crystal, symmetry, case, method, remark, result
perovskite-type SrTiO3 in which barium replaces 4 of the strontium atoms in 8 formula units, -, "one quasi-random cell, (001) film clamped to the lattice of SrVO3, space group P42mc", DD-PBE0 on r2SCAN+rVV10 geometries, not checked against measurements; for one orientation of the dopants, calculated VBM–CBM gap 3.55 eV
SrZn2Ge2, "I4/mmm, #139", relaxed using the r2SCAN functional, PBEsol + Boltzmann transport with a constant mean free path, not checked against measurements, "Δρ⊥/ρ0 (orbital, averaged over three axes, Bλ = 100 T·nm) 3.7 %; Δρ⊥/ρ0 (orbital, averaged over three axes, Bλ = 1000 T·nm) 89 %; longitudinal orbital MR (three-axis average, field × mean free path = 100 T nm) 1.9 %; longitudinal orbital MR (three-axis average, field × mean free path = 1000 T nm) 25 %"
NiAl(110) + 8.7 F/nm² (adsorbed on the bare surface), -, simulation cell with a 0.92 nm² cross-section parallel to the surface, r2SCAN+rVV10, "a rebuilt layer, which a real surface needn't reach", mean QTAIM (Bader) atomic charge of added F bonded to 2 Al -0.95 e; average F–Al bond length of added F bonded to 2 Al 1.838 Å
amorphous Ga-Zn mixed oxide with a molar Ga-to-Zn ratio of 1:1, -, "Zn atom (bonded to 4 O; 3.67 Å from the defect) at an O vacancy (charge 0; the missing O was bonded to 3 Ga; nearest metals Ga at 1.5 Å, Ga at 1.7 Å, Ga at 2.7 Å, Zn at 3.1 Å and Zn at 3.2 Å)", HSE06 on r2SCAN geometries, such values missed their lab check; a learned potential made the glass, ⁶⁷Zn quadrupolar coupling constant C_Q 16.8 MHz
amorphous In-Ga-Zn oxide (In:Ga:Zn = 2:1:2), -, "Zn atom (bonded to 4 O at 1.95 to 2.03 Å), defect-free, quenched sample 4", HSE06 on r2SCAN geometries, such values missed their lab check; a learned potential made the glass, ⁶⁷Zn quadrupolar coupling constant C_Q -18.7 MHz
five-coordinate site of α-AlF3(01-12), -, "top Al atom (originally bonded to 5 F) carrying 3 HCOO (the surface has 3 F fewer), simulation cell with a 1.92 nm² cross-section parallel to the surface", r2SCAN+rVV10, a state may be metastable, Bader charge on Al 2.65 e; Σq_Bader over the ligands -2.56 e; outward displacement of the Al atom 1.48 Å; minimum Al-surface bond length 1.77 Å; number of remaining Al–surface bonds 3
"amorphous Si3N4, surface groups: 4.3 NH2/nm² + 4.3 NH/nm²", -, "reaction [C6H5O]* + MoO2Cl2 → Cl* + [C6H5O]MoO2Cl at a full inhibitor layer of phenol (bound by phenol → C6H5O* + H*; 1.7 per nm²), at a gas pressure of 10 Pa, in a 1.16 nm² simulation cell", transition-state theory on r2SCAN+rVV10, not checked against measurements; its edge-sharing tetrahedra may be unusually reactive; one patch of a glass that a learned potential made; the slab has a lower form; with estimated vibrations, base-10 logarithm of the Arrhenius A factor for reaction from the adsorbed precursor state in s⁻¹ at 400 °C 13.2; log10 of the rate constant from the adsorbed state in s⁻¹ at 400 °C -2.4
"Zn-substituted InAs (F-43m, 3.7% Zn occupancy on the In site, 6.6×10²⁰ cm⁻³)", -, "neutral dopants in a periodic supercell, lattice constants fixed at the undoped r2SCAN+rVV10 values, without SOC", DFT (r2SCAN), not checked against measurements, depth of EF below the valence-band edge for rigid undoped-host bands with the same hole count 0.203 eV; rigid-band DOS at EF of the host at the same p-type carrier concentration 5e+21 per eV per cm³